DFT results

According to MS1, a substitutional Pb impurity at the Si site in tetragonal barium platinum silicide Ba2Pt5Si [I4mm, no. 107] (1 out of 4) (remark: doubtful: it includes the strain energy of another functional's geometry) has a substitution energy of 1.77 eV.

At the r2SCAN+rVV10 level, orthorhombic GeO [Pca21, no. 29] shows a V/N of 15.7 Å^3/atom.

According to DFT (LDA), a substitutional Bi impurity at the Te site in orthorhombic SnHfS2Te2 [Imma, no. 74] (1 out of 8) (remark: doubtful: it includes the strain energy of another functional's geometry) has a substitution energy of 1.10 eV.

According to HISS, the (11-20) surface of KTbS2 [R-3m] (4.0 Å film) has a VBM depth below vacuum of 6.07 eV.

At the SevenNet-l3i5 (machine-learned potential) level, a substitutional Cl impurity at the S site (site 1 of 3) in monoclinic Zn2SSe [Cm, no. 8] (1 out of 9) shows a substitution energy of 0.17 eV.

According to vdW-DF-cx, monoclinic Li-Ag-Au compound Li3Ag4Au4 [Cm, no. 8] (remark: doubtful: it includes the strain energy of another functional's geometry) has an E_form of -0.25 eV atom⁻¹.

At the DFT (r2SCAN) level, tetragonal strontium iron molybdenum oxide Sr2FeMoO6(100) [I4/m, no. 87] (5.5 Å slab) shows an avg. NN distance r_NN of 1.945 Å, a vertical distance between the film's topmost and bottommost nuclei of 5.161 Å and a minimum interatomic distance of 1.778 Å.

According to DFT (PBEsol), rhombohedral Ba-Cu-In compound BaCu2In [R-3m, no. 166] has a bulk modulus B of 50 GPa.

According to DFT (r2SCAN), a substitutional Zn impurity at the Fe site in tetragonal barium iron tin oxide Ba3Fe2SnO9 [P4/mmm, no. 123] (1 out of 4) has a unit-cell edge length a of 4.032 Å, a lattice parameter c of 12.02 Å, a mean distance between the dopant and its 6 nearest neighbours of 2.147 Å and a volume change per atom of 1.007 %.

According to hybrid DFT (HSE06), orthorhombic CdMgSSe(010) [Pmc21, no. 26] (7.2 Å slab) has a VBM depth below vacuum of 6.71 eV.

According to DFT (PBEsol), tetragonal Ga-Sn-Bi compound Ga2Sn2Bi(101) [I4/mmm, no. 139] (7.5 Å slab) has an electron work function of 3.95 eV.

At the DFT (PBEsol) level, a neutral vacancy on the Cu sublattice in cubic Ti-Ni-Cu compound TiNi4Cu [F-43m, no. 216] (supercell size: 24 atoms, reference: pure elements) shows a defect formation enthalpy ΔH_f of 2.08 eV.

According to DFT (r2SCAN), a substitutional Cu impurity at the Rh site in tetragonal Mg-Ti-Rh compound Mg3TiRh4 [P4/mmm, no. 123] (1 out of 16) has an electronic DOS in a window of about ±0.4 eV centered on the Fermi energy of 0.331 states/eV per atom.

According to DFT (r2SCAN), hexagonal yttrium silver aluminum germanide Y3AgAl3Ge2(10-10) [P-62m, no. 189] (6.0 Å slab) has an electronic DOS in a window of about ±0.2 eV centered on the Fermi energy of 0.246 states/eV per atom.

At the DFT (PBEsol) level, a substitutional Ge impurity at the Sn site in rhombohedral Sc-Au-Sn compound Sc4Au3Sn [R-3m, no. 166] (1 out of 4) shows a substitution energy of -0.30 eV.

At the DFT (r2SCAN) level, orthorhombic Ni-Cu-Al compound Ni2CuAl4 [Amm2, no. 38] shows an E_form of -0.43 eV atom⁻¹.